Within DFT (r2SCAN), GdFeSi (P4/nmm, #129) is found to have a field gradient Vzz (Si) of 0.07 ×10²¹ V/m² and a field gradient's asymmetry (Si) of 0.00.
Y2Cr4Ga3C3 (C2/c, #15) was studied in DFT (r2SCAN), where its field gradient Vzz (Y) equals -2.57 ×10²¹ V/m² and its field gradient's asymmetry (Y) equals 0.99.
Y2Ni2Pd (Immm, #71) was studied in DFT (r2SCAN), where its field gradient Vzz (Y) equals 4.84 ×10²¹ V/m², its field gradient's asymmetry (Y) equals 0.86, its field gradient Vzz (Ni) equals 6.36 ×10²¹ V/m², its field gradient's asymmetry (Ni) equals 0.16, its quadrupole coupling size (Ni) equals 24.9 MHz and its highest NQR line (Ni) equals 12.5 MHz.
Within r2SCAN+rVV10, Sn(NH2)2F2 (C2/m, #12) is found to have a field gradient Vzz (F) of 9.71 ×10²¹ V/m² and a field gradient's asymmetry (F) of 0.05.
Within r2SCAN+rVV10, CsSmZnTe3 (Cmcm) is found to have a field gradient Vzz (Cs) of 2.93 ×10²¹ V/m², a field gradient's asymmetry (Cs) of 0.53, a quadrupole coupling size (Cs) of 0.243 MHz, a highest NQR line (Cs) of 0.051 MHz, a field gradient Vzz (Zn) of -2.87 ×10²¹ V/m² and a field gradient's asymmetry (Zn) of 0.49.
SrSnSi (C2/m) was studied in DFT (r2SCAN), where its field gradient Vzz (Si) equals -2.78 ×10²¹ V/m² and its field gradient's asymmetry (Si) equals 0.08.
CsLi2(OH)3 (P21/m, #11) was studied in DFT (r2SCAN), where its field gradient Vzz (Cs) equals 2.74 ×10²¹ V/m², its field gradient's asymmetry (Cs) equals 0.98, its quadrupole coupling size (Cs) equals 0.227 MHz, its highest NQR line (Cs) equals 0.044 MHz, its field gradient Vzz (Li) equals -0.136 ×10²¹ V/m² and its field gradient's asymmetry (Li) equals 0.99.
Within DFT (r2SCAN), silver(I) sulfate (Ag2SO4) (Fd-3m, #227) is found to have a field gradient Vzz (Ag) of 11.3 ×10²¹ V/m², a field gradient's asymmetry (Ag) of 0.00, a field gradient Vzz (S) of 0.00 ×10²¹ V/m², a field gradient Vzz (O) of 15.1 ×10²¹ V/m², a field gradient's asymmetry (O) of 0.00 and a quadrupole coupling size (O) of 9.33 MHz.
Sc2Rh3Ir3B4 (P2/m) was studied in DFT (r2SCAN), where its field gradient Vzz (Sc) equals -0.43 ×10²¹ V/m², its field gradient's asymmetry (Sc) equals 0.24, its quadrupole coupling size (Sc) equals 2.27 MHz and its highest NQR line (Sc) equals 0.484 MHz.
C12H10Br3N2Sb (P-1, #2) was studied in r2SCAN+rVV10, where its field gradient Vzz (Sb) equals 13.2 ×10²¹ V/m², its field gradient's asymmetry (Sb) equals 0.99, its quadrupole coupling size (Sb) equals 174 MHz and its highest NQR line (Sb) equals 46.0 MHz.
BaAu5Sn2 (Immm, #71) was studied in DFT (r2SCAN), where its field gradient Vzz (Ba) equals 7.33 ×10²¹ V/m², its field gradient's asymmetry (Ba) equals 0.37, its quadrupole coupling size (Ba) equals 41.8 MHz, its highest NQR line (Ba) equals 21.4 MHz, its field gradient Vzz (Sn) equals 11.5 ×10²¹ V/m² and its field gradient's asymmetry (Sn) equals 0.80.
Within DFT (r2SCAN), La2Pd3InGe4 (P-4m2, #115) is found to have a field gradient Vzz (La) of 5.66 ×10²¹ V/m², a field gradient's asymmetry (La) of 0.45, a quadrupole coupling size (La) of 28.2 MHz, a highest NQR line (La) of 5.92 MHz, a field gradient Vzz (In) of -5.98 ×10²¹ V/m² and a field gradient's asymmetry (In) of 0.00.
LaNiIrGe2 (I-4m2) was studied in DFT (r2SCAN), where its field gradient Vzz (La) equals -5.01 ×10²¹ V/m², its field gradient's asymmetry (La) equals 0.00, its quadrupole coupling size (La) equals 24.9 MHz, its highest NQR line (La) equals 5.34 MHz, its field gradient Vzz (Ni) equals -4.11 ×10²¹ V/m² and its field gradient's asymmetry (Ni) equals 0.00.
Within DFT (r2SCAN), Y3AgIn3 (C2/m, #12) is found to have a field gradient Vzz (Ag) of 6.37 ×10²¹ V/m² and a field gradient's asymmetry (Ag) of 0.03.
Within DFT (r2SCAN), CuBe2GaS4 (I-42m, #121) is found to have a field gradient Vzz (S) of 5.73 ×10²¹ V/m², a field gradient's asymmetry (S) of 0.74, a quadrupole coupling size (S) of 9.62 MHz and a highest NQR line (S) of 5.23 MHz.
Within r2SCAN+U+rVV10, C3H9F6N3O2V2 (P2221, #17) is found to have a field gradient Vzz (V) of -3.70 ×10²¹ V/m², a field gradient's asymmetry (V) of 0.92, a quadrupole coupling size (V) of 4.65 MHz, a highest NQR line (V) of 0.905 MHz, a field gradient Vzz (O) of -2.62 ×10²¹ V/m² and a field gradient's asymmetry (O) of 0.29.
V2FeGe (Ama2, #40) was studied in DFT (r2SCAN), where its field gradient Vzz (Fe) equals -1.90 ×10²¹ V/m², its field gradient's asymmetry (Fe) equals 0.50, its field gradient Vzz (Ge) equals -2.92 ×10²¹ V/m², its field gradient's asymmetry (Ge) equals 0.90, its quadrupole coupling size (Ge) equals 13.8 MHz and its highest NQR line (Ge) equals 2.15 MHz.
zinc orthotitanate (Zn2TiO4) (Fd-3m, #227) was studied in DFT (r2SCAN), where its field gradient Vzz (Zn) equals 1.32 ×10²¹ V/m², its field gradient's asymmetry (Zn) equals 0.00, its quadrupole coupling size (Zn) equals 3.89 MHz, its highest NQR line (Zn) equals 1.17 MHz, its field gradient Vzz (Ti) equals 0.00 ×10²¹ V/m² and its field gradient Vzz (O) equals 2.13 ×10²¹ V/m².
LaCrO4Br (C2/m, #12) was studied in DFT (r2SCAN), where its field gradient Vzz (La) equals 1.38 ×10²¹ V/m², its field gradient's asymmetry (La) equals 0.55, its quadrupole coupling size (La) equals 6.87 MHz, its highest NQR line (La) equals 1.43 MHz, its field gradient Vzz (Cr) equals 3.26 ×10²¹ V/m² and its field gradient's asymmetry (Cr) equals 0.31.
Ti4AuSiC2 (P-6m2, #187) was studied in DFT (r2SCAN), where its field gradient Vzz (Si) equals -8.35 ×10²¹ V/m², its field gradient's asymmetry (Si) equals 0.00, its field gradient Vzz (C) equals 0.14 ×10²¹ V/m² and its field gradient's asymmetry (C) equals 0.00.
La2GeTe (R-3m, #166) was studied in r2SCAN+rVV10, where its field gradient Vzz (La) equals 0.33 ×10²¹ V/m², its field gradient's asymmetry (La) equals 0.00, its quadrupole coupling size (La) equals 1.65 MHz, its highest NQR line (La) equals 0.354 MHz, its field gradient Vzz (Ge) equals 1.16 ×10²¹ V/m² and its field gradient's asymmetry (Ge) equals 0.00.
Within DFT (r2SCAN), Ti5InGa4 (P4/mmm, #123) is found to have a field gradient Vzz (In) of -10.8 ×10²¹ V/m², a field gradient's asymmetry (In) of 0.00, a quadrupole coupling size (In) of 202 MHz and a highest NQR line (In) of 33.6 MHz.
Within DFT (r2SCAN), Al2Am6SiS14 (P3, #143) is found to have a field gradient Vzz (Si) of -0.53 ×10²¹ V/m² and a field gradient's asymmetry (Si) of 0.00.
SrCa2Pd7B2 (R-3m, #166) was studied in DFT (r2SCAN), where its field gradient Vzz (Sr) equals 10.6 ×10²¹ V/m², its field gradient's asymmetry (Sr) equals 0.00, its quadrupole coupling size (Sr) equals 77.9 MHz, its highest NQR line (Sr) equals 13.0 MHz, its field gradient Vzz (Ca) equals -0.52 ×10²¹ V/m² and its field gradient's asymmetry (Ca) equals 0.00.